Computed values

Formula  Space group  Theory  Result  expt.
CeOSi  Cmcm, #63  DFT-r2SCAN  E_f -2.22 eV/atom  -
Al₃Co₂Ni  P3̄m1, #164  DFT-r2SCAN  calculated density 6.15 g/cc; formation energy with respect to competing phases 5 meV atom⁻¹; cohesive energy 4.73 eV/atom; D(EF) 0.28 per eV per atom  -
Al₃LaNi₂  P6/mmm, #191  DFT-r2SCAN  shear modulus 64 GPa; elastic modulus (E) 161 GPa  -
SrTa2O6  I4/mmm  DFT-HSE06  calculated direct gap Eg^dir 3.73 eV; calculated density 7.36 g/cc; formation energy with respect to competing phases 46 meV atom⁻¹  SrTa2O6 (orthorhombic, Pnma): band gap = 4.4 eV
BaAl2HfO6  P-1  DFT-r2SCAN  net magnetic moment μ 0.00 μB/atom  -
NiCo4Te10  Pnnm  DFT-r2SCAN  V/N 22.7 Å^3/atom  -
InAlSi2Se4S2  I4/mcm  r²SCAN+rVV10  net magnetic moment μ 0.00 μB/atom  -
MgPdTeO6  P321  DD-RSH-CAM with spin-orbit coupling  calculated DD-RSH-CAM minimum direct gap minus fundamental gap 0.00 eV  -
CsMgO₄SnTl  R3, #146  DFT-r2SCAN  E_f -1.80 eV/atom  -
HfMo3O8  P3m1  DFT-HSE06  V/N 11.4 Å^3/atom  -
GeH₈O₁₆Si₃Sr₄  P1, #1  HSE06 with spin-orbit coupling where it matters, over all directions  me* 0.48 m_e  -
perovskite BaS₃Zr  Pnma, #62  DFT-r2SCAN  V/N 24.8 Å^3/atom  -
(011) BiF₃In₂O₃ surface  P2₁/c, #14  r²SCAN+rVV10  surface energy σ 0.79 J m⁻²  -
(011) N₂TaTi₃ surface  Cmcm, #63  DFT-r2SCAN  electron work function 4.26 eV  -
AgInS₂Se₂Sn  Imma, #74  an optimally tuned hybrid with spin-orbit coupling  calculated band gap Eg 1.18 eV  -
Hf₂Re₆Y  Cmcm, #63  DFT-r2SCAN  net magnetic moment μ 0.00 μB/atom  -
(112̄0) Be₆S₅Te surface  P3m1, #156  DFT-r2SCAN  surface energy σ 0.34 J m⁻²  -
Zn2AlPN4  I-4  DFT-r2SCAN  V/N 10.4 Å^3/atom  -
Nb₄S₄Ti  R3̄m, #166  DFT-r2SCAN  E_f -1.06 eV/atom  -
(31̄2̄1) Fe₈Ga surface  R3̄, #148  DFT-r2SCAN  surface energy σ 2.49 J m⁻²  -
Al₄Cd₄LiNa₃P₈  P1, #1  an optimally tuned hybrid (PBE-based)  tuned percentage of short-range HF exchange 22.5 %; spread of the WF selected for tuning 3.35 Å²  -
Li₂Se₃SiTeZn  Pmn2₁, #31  r²SCAN+rVV10  V/N 23.7 Å^3/atom  -
F₂₂KrNb₄  P1̄, #2  r²SCAN+rVV10  shear modulus 8 GPa; elastic modulus (E) 20 GPa  -
(104) Cu₅Sc₃ surface  P4/mmm, #123  DFT-r2SCAN  surface energy σ 1.60 J m⁻²  -